Calculated properties

Compound	Case	Method	Remark	Result
clean Ru(0001) surface	reaction [C6H4FN]H* + Ru(EtCp)2 → [C6H4FN]Ru(EtCp)* + EtCpH (Ru(EtCp)2 = bis(ethylcyclopentadienyl)ruthenium) at a full inhibitor layer of FC6H4NH2 (bound by FC6H4NH2 → C6H5NF* + ½ H2; 2.5 per nm²), less one molecule per cell,, cell footprint 1.57 nm², gas pressure set to 10 Pa	transition-state theory on rev-vdW-DF2//r2SCAN+rVV10	not checked against measurements; with estimated vibrations	log10 of the forward rate constant from the adsorbed state (s⁻¹) at 250 °C -10.2
clean Cu(111) surface	reaction Ir(MeCp)(chd) → Ir(chd)* + MeCp* (Ir(MeCp)(chd) = (1,3-cyclohexadiene)(methylcyclopentadienyl)iridium) at a full inhibitor layer of aniline (bound by aniline → C6H6N* + ½ H2; 5.4 per nm²), less one molecule per cell,, simulation cell cross-section 1.48 nm²	rev-vdW-DF2//r2SCAN+rVV10	not checked against measurements; a surface atom is drawn up, over an unknown barrier; from a constrained structure, not a true saddle; the inhibitors move aside, over an unknown barrier	TS energy relative to separated reactants 2.65 eV; Ea from the adsorbed state 3.21 eV; increase in TS energy caused by the inhibitor, relative to the uninhibited surface, each at its best site 2.39 eV
clean W(110) surface	reaction [C4H9S]* + Hf(NEtMe)4 → NEtMe* + [C4H9S]Hf(NEtMe)3 (Hf(NEtMe)4 = tetrakis(ethylmethylamido)hafnium) at a full inhibitor layer of butanethiol (bound by BuSH → C4H9S* + ½ H2; 6.1 per nm²), cell footprint 1.48 nm², gas pressure set to 10 Pa	transition-state theory on rev-vdW-DF2//r2SCAN+rVV10	not checked against measurements; an inhibitor lifts off the surface, over an unknown barrier; from a constrained structure, not a true saddle; the final products' energy is unknown; with estimated vibrations	log10(net TOF / s⁻¹) at 150 °C, without competing reactions -116.4; log10(net TOF / s⁻¹) at 250 °C, without competing reactions -95.6; log10(net TOF / s⁻¹) at 350 °C, without competing reactions -81.4
TiN (100), bare	reaction [C4H7O2]* + MoCl5 → Cl* + [C4H7O2]MoCl4* at a full inhibitor layer of butanoic acid (bound by nPrCOOH → C4H7O2* + ½ H2; 5.6 per nm²), cell footprint 1.78 nm², gas pressure set to 10 Pa	transition-state theory on rev-vdW-DF2//r2SCAN+rVV10	not checked against measurements; each molecule is taken to wait as the bound ion; from a constrained structure, not a true saddle; the adsorbed precursor is ionized, so this holds only at about one per cell; the final products' energy is unknown; with estimated vibrations	log10(net TOF / s⁻¹) at 250 °C, without competing reactions -27.5; log10(net TOF / s⁻¹) at 400 °C, without competing reactions -21.8; log10(net TOF / s⁻¹) at 550 °C, without competing reactions -18.2
a-Al2O3 with a surface OH coverage of 7.2 per nm²	reaction O-[C8H11O2Si]* + MoCl5 → O-MoCl4* + [C8H11O2Si]Cl at a full inhibitor layer of trimethoxy(phenyl)silane (bound by SiPh(OMe)3 + H* → SiC8H11O2* + CH4O; 1.8 per nm²), simulation cell cross-section 1.11 nm²	optB88-vdW//r2SCAN+rVV10	not checked against measurements; an unconfirmed saddle; one patch of a glass that a learned potential made; the slab has a lower form	TS energy relative to separated reactants -0.10 eV; Ea from the adsorbed state 0.98 eV
amorphous HfO2 with 6.7 OH per nm²	tetrakis(ethylmethylamido)hafnium adsorbed, 1.19 nm² cell, gas at 10 Pa	transition-state theory on r2SCAN+rVV10	not checked against measurements; crowded by its periodic images; includes a rearrangement of the surface; one patch of a glass that a learned potential made	log₁₀ of the equilibrium fractional surface coverage of the undissociated molecule at 250 °C, reactions excluded -0.1
a-Si3N4 surface at coverages of 4.3 nm⁻² for F and 4.3 nm⁻² for NH	reaction Ru(PhEt)(Et-chd) → Ru(PhEt)* + Et-chd (Ru(PhEt)(Et-chd) = (1-ethyl-1,4-cyclohexadiene)(ethylbenzene)ruthenium), simulation cell cross-section 1.16 nm²	r2SCAN+rVV10	this method missed its lab check on barriers; a higher saddle may lie on the way; a lower path may exist; an approximate top, which may be no true saddle; crowded by its periodic images; its edge-sharing tetrahedra may be unusually reactive; one patch of a glass that a learned potential made; the slab has a lower form	Ea from the adsorbed state 2.05 eV
a-SiO2 with a surface OH coverage of 4.1 per nm²	reaction O-H* + Mn(iPr-amd)2 → O-Mn(iPr-amd)* + HiPr-amd (Mn(iPr-amd)2 = bis(N,N'-diisopropylacetamidinato)manganese) at a full inhibitor layer of (dimethylamino)trimethylsilane (bound by SiMe3(NMe2) + H* → SiC3H9* + C2H7N; 2.8 per nm²), less one molecule per cell,, cell footprint 1.45 nm², gas pressure set to 10 Pa	transition-state theory on r2SCAN+rVV10	not checked against measurements; crowded by its periodic images; one patch of a glass that a learned potential made; the slab has a lower form; with estimated vibrations	activation energy of the reaction from the adsorbed state, from the local Arrhenius slope at 250 °C 0.53 eV; log10 of the prefactor of the reaction from the adsorbed state in s⁻¹ at 250 °C 10.3; log10 of the forward rate constant from the adsorbed state (s⁻¹) at 250 °C 5.1
clean Mo(110) surface	reaction [C4H12O3Si]* + Mo(CO)6 → [C4H12O3Si]Mo(CO)5* + CO at a full inhibitor layer of butyltrihydroxysilane (bound by Si(nBu)(OH)3 → SiC4H11O3* + ½ H2; 5.2 per nm²), less one molecule per cell,, cell footprint 1.54 nm², gas pressure set to 10 Pa	transition-state theory on optB88-vdW//r2SCAN+rVV10	not checked against measurements; from a constrained structure, not a true saddle; the reference layer relaxed to a lower form; with estimated vibrations	log10 of the forward rate constant from the adsorbed state (s⁻¹) at 250 °C -36.6